DFT results

* bare monoclinic HfO2(-111), gain peak (mostly the symmetric C-H stretch of CH3 bonded to N) in the infrared difference spectrum (after less before, reacting groups only, field normal to the surface, 20 cm-1 line width) of the step SiMe3(NMe2) → SiMe3* + NMe2*, 1.3 nm² cell: r2SCAN+rVV10 (remark: such values missed their lab check in r2SCAN+rVV10; the product may have lower forms) harmonic wavenumber 2942 cm-1
* β-Si3N4(0001) (NH2: 6.0 nm⁻², NH: 6.0 nm⁻²), band of the bend of NH bonded to Hf and Si (one mode per cell) at the reacting site after the step N-H* + HfCp(NMe2)3 → N-Hf(C5H5)(NMe2)2* + HNMe2, computational cell 1.5 nm² in area: r2SCAN+rVV10 (remark: such values missed their lab check in r2SCAN+rVV10; the product may have lower forms) harmonic wavenumber 1121 cm-1
* α-cristobalite SiO2(101) with 4.9 single silanols per nm², band of the torsion of OH bonded to Si (mixed with the rock of CH3 bonded to N; the highest in wavenumber of 3 such; one mode per cell) at the reacting site after the step O-H* + SiMe2(NMe2)2 → O-SiMe(NMe2)2* + CH4, 1.6 nm² cell: rev-vdW-DF2 (remark: such values missed their lab check in r2SCAN+rVV10; the product may have lower forms) harmonic wavenumber 986 cm-1
* hydroxylated α-Al2O3(0001), with 15.3 bridging OH per nm², band of the bend of OH bonded to two Al (the 3rd highest in wavenumber of 3 such; one mode per cell) at the reacting site before the step O-H* + Hf(MeCp)2Me(OMe) → O-Hf(MeCp)2(OMe)* + CH4, 1.4 nm² cell: r2SCAN+rVV10 (remark: such values missed their lab check in r2SCAN+rVV10; less sure, as it couples to atoms that were held) harmonic wavenumber 755 cm-1, harmonic wavenumber with D in place of H 601 cm-1
* Si(100)-(2×1):H with one H bonded to each Si of every dimer, band of the antisymmetric C-H stretch of CH3 bonded to C (2 modes per cell) at the reacting site after the step Si-H* + Hf(NEtMe)4 → Si-NEtMe* + HfH(NEtMe)3, computational cell 1.2 nm² in area: rev-vdW-DF2 (remark: the product may have lower forms) harmonic wavenumber (intensity-weighted mean) 3012 cm-1
* InGaZnO4 (IGZO) (space group P2/m), N substituting for O (N_{O}), Ga and Zn ordered in rows, charge +4, C1 symmetry, local vibrational mode: the 3rd highest of 3 found about its light atoms, mostly of atoms other than the defect's N: r2SCAN meta-GGA (remark: its lab check passed, but had no case like this; further local modes may be missing) harmonic wavenumber 753 cm-1, harmonic wavenumber (¹⁵N in place of ¹⁴N at the defect's N) 751 cm-1